r²SCAN on r²SCAN+rVV10 geometries predicts that an N atom (in C6H18N3Sn; bonded to 2 C and Sn; one of 3 alike) of reacted Sn(NMe2)4 (split into C6H18FN3Sn (with F from the slab, with no bond to the surface) and C2H6N (on Si)) on Si(100)-(2×1) with the dangling bond of every dimer atom saturated by one F (adsorption density 0.85 nm⁻²) (remark: other products may be lower) has an atoms-in-molecules (AIM) charge on N in the ground state of -1.25 e, a Bader charge on core-ionised N, counting the hole's positive charge of -1.17 e, a ΔN_Bader of the adsorbate (core-hole state minus ground state, overestimates charge transfer) of 0.14 and a difference between the highest and lowest initial-state N 1s shifts of like atoms of 0.14 eV.

PBEsol on r²SCAN geometries gives Zr diffusion via vacancies in tetragonal Ru2Al3 [#139] (starting from Zr_Ru + V_Ru, lowest-energy pair with Zr moved to the Al site) (remark: not checked against measurements; the host rearranges differently round the pair and the lone vacancy) an impurity–vacancy binding energy (positive if attractive) of 0.22 eV.

PW6B95-D3(BJ)//ωB97X-D3(BJ) gives the bimolecular oxidative-addition reaction between PtCl2(CO)(g) and HBr(g) producing PtHBrCl2(CO)(g) (remark: the same calculation in ωB97M-V missed its lab check on transition metals' reaction enthalpies) a ΔHr(T = 298 K) of -19.9 kJ mol⁻¹.

HSE06-D3(BJ)//r²SCAN+rVV10 with a ωB97M-V cluster correction predicts that the reaction SiHCl3(g) → SiHCl2* + Cl* (dissociative adsorption; SiHCl2 goes to the Ge atom and Cl to the Ga atom) at the two atoms of one dimer (bare Ge and bare Ga) on Ge(001)-(2×1):H surface, apart from the reacting sites (cell cross-section 2.56 nm² parallel to the surface) (remark: not checked against measurements) has an E_ads before reaction (negative = bound) of -0.65 eV.

r2SCAN predicts that Mg segregated at the Σ3 (111)[1-10] symmetric tilt grain boundary in fcc Rh (solute on a boundary-plane Rh site, areal density one per 0.75 nm²) (remark: this method missed its lab check) has a segregation energy from substitutional solution in bulk rhodium (negative when the solute is bound) of -0.10 eV.

LAK on r²SCAN geometries predicts that a Zn atom (bonded to 4 O at 1.91 to 2.04 Å) in In-Ga-Zn oxide (amorphous, 2:1:1 metal atomic ratio) (pristine, quenched model 8) (remark: such values missed their lab check; a learned potential made the glass) has a ⁶⁷Zn quadrupole coupling constant (C_Q) of 13.9 MHz.

r²SCAN on r²SCAN+rVV10 geometries predicts that an N atom (in C9H24N3Ti; bonded to 2 C and Ti; one of 3 alike) of the adsorbed product of the step O-H* + Ti(NEtMe)4 → O-Ti(NEtMe)3* + HNEtMe on hydroxylated anatase TiO2(001) surface (4.7 terminal OH/nm²) (adsorption density 0.78 nm⁻²) (remark: the real surface's full reconstruction is left out; the product may have lower forms) has an atoms-in-molecules (AIM) charge on N in the ground state of -1.25 e, a Bader charge on core-ionised N, counting the hole's positive charge of -1.18 e and a ΔN_Bader of the adsorbate (core-hole state minus ground state, overestimates charge transfer) of 0.12.

PBEsol ΔSCF on r²SCAN+rVV10 geometries gives an N atom (in C8H20N2OTa; bonded to 2 C and Ta) of the adsorbed product of the step O-Ta(NtBu)(NEt2)2* + H2O → O-Ta(NtBu)(NEt2)(OH)* + HNEt2 (earlier: Ta(NtBu)(NEt2)3 binds at O-H and loses NEt2 as HNEt2) on (0001)-oriented hexagonal La2O3 with a hydroxylated surface carrying 10.0 OH sites per nm² (adsorption density 0.83 nm⁻²) (remark: its lab check passed, but had no case like this; one of several forms of this termination; the surface is metastable, as it has a lower form; the product may have lower forms; a little less sure, as it converged slowly) a binding energy Eb of the nitrogen 1s level with respect to the vacuum level of the surface without adsorbates (calibrated to one measured line) of 401.53 eV.